First-principles data

According to MACE-MPA-0 (machine-learned potential), Hf at the Ti position (HfTi) (site 2 of 3) in Co4MoTi5 (P4/mmm) (site fraction 1/20) has a substitution energy of 0.06 eV.

At the DFT-r2SCAN level, Bi at the Te position (BiTe) (site 2 of 5) in AlGa3SeTe5 (Cm) (site fraction 1/15) shows a substitution energy of 1.25 eV.

At the r²SCAN+rVV10 level, Pb at the Ag position (PbAg) in AgRbSe2Zn (C2/m) (site fraction 1/6) shows a substitution energy of 0.86 eV.

According to DFT-PBEsol, Mo at the Ta position (MoTa) in GaSbTa6 (Pm-3) (site fraction 1/24) has a substitution energy of -0.20 eV.

According to r²SCAN+SOC, Bi substituting for Pb (site 4 of 4) in MgPb4S2Se3 (Cm) (1 in 12) (remark: doubtful: it includes the strain energy of another functional's geometry) has a substitution energy of 1.03 eV.

At the rVV10 level, Sb substituting for Se (next to 3 Zr) in Hf2ZrSe2Te4 (P3m1) (1 in 8) shows a substitution energy of 2.01 eV.

At the DFT-PBEsol level, Ca at the Mg position (CaMg) in MgTiZn (P4/nmm) (site fraction 1/8) shows a substitution energy of 0.22 eV.

At the PET-MAD-S 1.6+D3(BJ) (machine-learned potential) level, Zn at the Al position (ZnAl) (site 3 of 3) in Ag3Al2InSe6 (I-4) (site fraction 1/4) shows a substitution energy of 1.27 eV.

According to DFT-HSE06, Si at the Al position (SiAl) in AgAlMo5Ru (Pmm2) (site fraction 1/4) has a substitution energy of -0.20 eV.

At the r²SCAN+rVV10 level, Ni at the Pd position (NiPd) (next to 1 Te) in Pd13Te3 (Fd-3m) (site fraction 1/26) shows a substitution energy of 0.60 eV.

At the PET-OMat-S (machine-learned potential) level, As at the Se position (AsSe) (5-fold site) in MnSe (Amm2) (site fraction 1/12) shows a substitution energy of 0.74 eV.

At the MACE-MPA-0 (machine-learned potential) level, Si substituting for Ga (site 3 of 3) in Y4ZnGa3 (Pmm2) (1 in 12) shows a substitution energy of -0.39 eV.

At the rVV10 level, Sn at the Sb position (SnSb) (3-fold site) in Sb4Te7Y (P-3m1) (site fraction 1/12) shows a substitution energy of -0.99 eV.

At the PET-OMat-S (machine-learned potential) level, Au at the Zn position (AuZn) in CaIn5Zn (P4/mmm) (site fraction 1/4) shows a substitution energy of -0.63 eV.

According to DFT-r2SCAN, Ge substituting for Ga (site 2 of 4) in CdGa4P4S (Cm) (1 in 12) has a substitution energy of 1.87 eV.

At the DFT (LDA) level, Ge at the As position (GeAs) (site 2 of 2) in As2Ga6P3Sb (Cm) (site fraction 1/6) (remark: doubtful: it includes the strain energy of another functional's geometry) shows a substitution energy of 0.90 eV.

According to BEEF-vdW, Zn at the Sb position (ZnSb) in a sheet of BO3Sb (site fraction 1/6) (remark: doubtful: it includes the strain energy of another functional's geometry) has a substitution energy of 2.06 eV.

At the DFT-r2SCAN level, Sb at the Te position (SbTe) (site 4 of 4) in Cd3S4Te4Zn5 (P3m1) (site fraction 1/12) shows a substitution energy of 1.38 eV.

According to SevenNet-l3i5 (machine-learned potential), Sb at a substitutional site (SbBi) in rhombohedral Bi (R-3m) (site fraction 1/32) has a substitution energy of -0.01 eV.

At the DFT (LDA) level, O at the N position (ON) in CNSc3Sn (P-3m1) (site fraction 1/6) (remark: doubtful: it includes the strain energy of another functional's geometry) shows a substitution energy of -2.15 eV.

At the DFT-HSE06 level, Ca at the Sr position (CaSr) (10-fold site) in AlFO4Sr3 (I4/mcm) (site fraction 1/12) (remark: doubtful: it includes the strain energy of another functional's geometry) shows a substitution energy of 0.37 eV.

At the r²SCAN+rVV10 level, Fe at the Si position (FeSi) in chalcopyrite P2SiZn (I-42d) (site fraction 1/8) shows a substitution energy of 2.05 eV.

According to DFT-PBEsol, Ca at the Mg position (CaMg) in MgSn2Y (P4/mmm) (site fraction 1/8) has a substitution energy of -0.34 eV.

At the DFT-r2SCAN level, Co at the Pd position (CoPd) (14-fold site) in MgP2Pd5Y (P4/mmm) (site fraction 1/20) (remark: doubtful) shows a substitution energy of 1.51 eV.

At the DFT-r2SCAN level, Hg at the Ga position (HgGa) in Heusler Co2FeGa (site fraction 1/8) shows a substitution energy of 2.60 eV.

At the PET-OMat-S (machine-learned potential) level, Cu at the Sc position (CuSc) in rock-salt SSc (site fraction 1/16) shows a substitution energy of 2.43 eV.

According to r²SCAN+rVV10, Ni at the Ti position (NiTi) in B11 AuTi (site fraction 1/16) has a substitution energy of 1.56 eV.

At the MACE-MPA-0 (machine-learned potential) level, Ga substituting for Si in AgCuZnSiTe4 (I-4) (1 in 4) shows a substitution energy of -0.76 eV.

At the PET-OMat-S+D3(BJ) (machine-learned potential) level, Y at the Mo position (YMo) in rhombohedral MoS2 (site fraction 1/12) shows a substitution energy of 0.14 eV.

At the DFT (LDA) level, Sn at the As position (SnAs) (site 2 of 2) in As4In7P3 (R3) (site fraction 1/8) (remark: doubtful: it includes the strain energy of another functional's geometry) shows a substitution energy of 1.42 eV.

At the PET-OMat-S (machine-learned potential) level, Rb substituting for Ba (12-fold site) in Ba4As (R-3m) (1 in 28) shows a substitution energy of 0.02 eV.

At the MACE-MPA-0 (machine-learned potential) level, Ge at the Si position (GeSi) (next to 1 Si and 3 Te) in ISi2Te2 (P-1) (site fraction 1/12) (remark: doubtful: it includes the strain energy of another functional's geometry) shows a substitution energy of 0.12 eV.